DFT results

Task: estimate the RPBE//r2SCAN+rVV10 result for the removal of one surface atom as GeCl2(g) on Cl-exchanged Ge(100)-(2×1):H (one H per dimer atom) with 6.3 H per nm² converted to Cl (1.28 nm² cell) (remark: not checked against measurements; an upper bound).
Answer: removal energy (at the easiest site found, with any ligands taken from the surface) 1.76 eV